DFT results

r2SCAN gives PtRhSr$_2$Si$_2$ in #115 (on the lattice of Sr2RhCoSi2) a computed band gap of 0.0 eV.
LDA gives ReMo$_3$S$_8$ in #187 an electronic DOS in a window of about ±0.4 eV centered on the Fermi energy of 0.318 states/eV per atom.
LDA gives NpSi in #11 (+1.5% biaxial strain in the (100) plane) a computed band gap of 0.0 eV.
PBEsol predicts that HgBaNaSb in #216 has a volume of 31 Å³/atom.
mBJ gives K$_2$Sb$_2$SSe$_3$ in #1 (at 2 GPa) a computed band gap of 1.6 eV.
vdW-DF-C09 predicts that MgLaNi2Ga2 in P-3m1 (+1.6% biaxial strain in the (0001) plane) has a computed band gap of 0.0 eV.
r2SCAN predicts that Sc$_2$GeO$_5$ in #15 (+1% uniaxial strain along [010]) has a static dielectric constant ε$_0$ of 11.
r2SCAN gives Zr$_2$LaAg$_3$ in #123 a ΔE$_f$ of 0.0 eV/atom.
BLYP gives NaSrSbCl6 in P312 (remark: doubtful) a hole conductivity effective mass (directional harmonic mean) of 1.440 m0.
r2SCAN gives Al$_2$PtNi in #123 a ΔE$_f$ of -0.8 eV/atom.
HSE06 gives IrNTe in #14 a computed band gap of 1.6 eV.
EAM (force field) predicts that PdTa$_5$ in #123 (remark: without LO-TO splitting) has a highest optical phonon frequency at Γ of 153 cm⁻¹.
r2SCAN+D3(BJ) predicts that GaAlZn$_2$Ag$_2$Se$_6$ in #1 (-1.5% uniaxial strain along [010]) has a volume of 24 Å³/atom.
r2SCAN predicts that CoPtNiSi3 in Pmm2 (-2.4% uniaxial strain along [100]) has an electronic DOS in a window of about ±0.2 eV centered on the Fermi energy of 0.524 states/eV per atom, a strain energy E$_s$ of 1.046 meV per atom and a stress along the uniaxial loading direction (positive for tension) of -0.558 GPa.
r2SCAN predicts that AlCoPtMn in #216 has a volumetric mass density of 10.54 g cm⁻³, a ⟨d$_{NN}$⟩ of 2.580 Å, a unit-cell parameter a of 5.959 Å and an average distance from the Pt site to its 8 nearest neighbors of 2.580 Å.
PET-OMat-S (machine-learned potential) predicts that BiGa in #87 (at 2 GPa) has a volume of 26 Å³/atom.